[r²SCAN+rVV10 on r²SCAN geometries] Br-passivated 2×1 Si(100) surface with each dimer atom capped by a single Br, one impact of a neutral 25 eV Xe atom, perpendicular incidence, path 0.93 Å from Br lying 2.1 Å above the top and 0.70 Å from Si lying at the top itself, slab temperature 0 K (remark: not checked against measurements; one trajectory, not a mean): ΔE from the pre-impact slab and free projectile to the relaxed slab and everything that left it, at rest = 3.54 eV
[PBEsol on r²SCAN geometries] clean (-111) surface of monoclinic HfO2, one impact of a neutral 25 eV He atom, incidence along the surface normal, lateral distance 0.80 Å to the O atom 1.2 Å below the top and 1.59 Å to the Hf atom 1.2 Å below the top, slab temperature 0 K (remark: not checked against measurements; one trajectory, not a mean): permanent energy change from the He impact (relaxed slab with the He and any ejected species at rest, vs. untouched slab and free projectile) = 1.03 eV
[RPBE on r²SCAN geometries] α-cristobalite SiO2(101) surface with 4.9 F atoms per nm², one impact of a neutral 50 eV Ar atom, θ = 0°, impact point 0.1 Å from the uppermost Si atom, impact parameter 0.72 Å to an F at +1.3 Å and 0.10 Å to an Si at −0.1 Å relative to the top, Ts = 0 K (remark: not checked against measurements; one trajectory, not a mean): ΔE from the pre-impact slab and free projectile to the relaxed slab and everything that left it, at rest = 4.10 eV
[r²SCAN+rVV10 on r²SCAN geometries] reconstructed, unterminated β-Si3N4(0001) slab, one impact of a neutral 25 eV Cl atom, incidence along the surface normal, lateral distance 1.78 Å to the N atom 0.8 Å below the top and 0.46 Å to the Si atom 1.9 Å below the top, slab temperature 0 K (remark: not checked against measurements; one trajectory, not a mean): permanent energy change from the Cl impact (relaxed slab with the Cl and any ejected species at rest, vs. untouched slab and free projectile) = -1.81 eV
[PBEsol on r²SCAN geometries] initially bare TiN(100), after adding 8.4 Cl per nm², one impact of a neutral 25 eV Ar atom, incident at 0° to the surface normal, trajectory 1.36 Å from Cl (height 2.2 Å above the top) and 1.01 Å from N (depth 0.3 Å below the top), 0 K slab (remark: not checked against measurements; one trajectory, not a mean): ΔE from the pre-impact slab and free projectile to the relaxed slab and everything that left it, at rest = 0.77 eV